DFT results

[MACE-MPA-0 (machine-learned potential)] Bi2SSeTe (P2/m, No. 10) (remark: doubtful: it includes the strain energy of another functional's geometry): energy difference ΔE with respect to the R3m arrangement having 100% dissimilar-atom pairs = 5.691 meV atom⁻¹